Relaxed structures from a DFT study of the reaction O-AlEt2* + H2O → O-AlEt(OH)* + C2H6 (co-reactant's ligand exchange; following O-H* + AlEt3 → O-AlEt2* + C2H6; the grafted Al is bonded to one O and one OH of the surface) on amorphous Ta2O5 with 4.7 OH per nm²

They can include metastable forms and reference structures, such as a clean host or a free molecule. Learned potentials proposed many of the starting structures, and made any amorphous part.

A slab (AlC2H17O67Ta24), relaxed in r2SCAN+rVV10 with the first 49 atoms held:
111
Lattice="11.1278 0 0 -0.443 11.4116 0 0 0 27.5" pbc="T T F"
H 3.724 9.519 6
H 2.882 7.387 6.176
O 2.842 9.295 6.318
O 2.924 6.495 6.567
H 0.595 9.244 6.573
H 1.854 0.684 7.546
O 0.745 9.534 7.479
H 6.773 5.905 7.679
O 9.882 7.999 7.74
O 7.698 6.181 7.752
O 4.599 10.292 7.785
O 2.536 0.328 8.125
O 4.84 5.154 8.054
Ta 2.679 9.712 8.248
Ta 3.183 6.081 8.387
O 7.596 0.341 8.471
O 9.711 10.951 8.577
H 5.228 4.592 8.747
O 1.61 5.16 8.701
O 10.525 2.332 8.774
O 10.202 5.142 8.752
Ta 9.133 6.652 8.841
O 3.209 7.957 8.753
Ta 5.841 0.005 9.033
O 1.934 2.64 8.963
Ta 10.502 9.309 9.037
O 4.866 1.625 9.154
Ta 9.224 1.087 9.33
Ta 0.372 3.85 9.551
O 7.918 2.576 9.663
O 1.227 9.526 9.707
Ta 3.028 1.444 9.814
O 8.508 8.423 9.819
O 3.427 10.754 9.916
O -0.254 7.551 10.128
O 3.652 5.792 10.381
O 8.093 5.994 10.474
O 5.946 4.169 10.618
O 5.814 10.594 10.649
Ta 7.89 4.029 10.814
O 9.86 3.814 10.904
O 9.649 0.663 11.041
O 5.704 8.032 10.97
O 10.435 9.963 11.014
O 1.763 1.004 11.234
O 3.557 2.826 11.165
O 1.224 3.877 11.188
Ta 7.494 7.897 11.373
O 2.809 8.551 11.393
Ta 4.332 4.606 11.547
Ta 0.822 8.459 11.522
Ta 4.384 9.52 11.628
Ta 0.227 0.005 12.221
O 1.223 6.711 12.305
O 7.726 9.398 12.468
O 3.75 11.222 12.504
O -0.058 2.034 12.552
O 8.009 3.526 12.592
Ta 1.943 2.705 12.718
O 10.271 8.096 12.746
O 1.007 9.999 12.707
O 5.398 5.47 12.898
Ta 10.042 3.6 12.98
O 2.931 4.597 12.955
O 9.988 5.441 12.979
O 7.726 6.826 12.998
O 4.836 9.038 13.352
O 3.521 2.287 13.722
O 9.7 11.105 13.693
O 1.593 0.869 13.757
O 0.796 3.923 13.836
Ta 1.723 5.876 13.898
Ta 3.44 0.337 14.085
Ta 9.676 7.012 14.093
O 2.983 7.223 14.167
Ta 8.204 10.144 14.175
O 6.688 11.272 14.222
Ta 6.507 5.956 14.328
O 9.398 3.182 14.756
O 0.193 6.629 14.92
O 8.684 8.474 14.967
O 2.85 10.052 15.001
O 8.361 5.67 15.14
O 5.648 7.264 15.203
Ta 3.981 8.517 15.18
O 4.795 0.791 15.43
O 6.277 4.36 15.38
H 2.776 4.285 15.792
O 2.479 5.202 15.765
Ta 8.034 3.771 15.901
Ta 6.502 0.326 16.026
O 7.322 2.032 16.186
O 5.346 9.747 16.199
O 8.008 10.757 16.153
O 3.422 7.73 16.741
H 8.303 10.23 16.9
H 5.496 9.422 17.096
H 5.009 4.898 17.275
H 0.058 4.975 17.32
Al 2.977 6.097 17.332
O 8.547 4.173 17.643
O 6.417 0.1 17.944
O 4.316 5.165 17.881
H 9.369 4.52 18.022
H 0.886 7.129 18.327
C 0.433 5.019 18.35
C 1.413 6.186 18.513
H 6.786 0.728 18.569
H 0.901 4.052 18.556
H 10.71 5.105 19.046
H 1.744 6.237 19.557
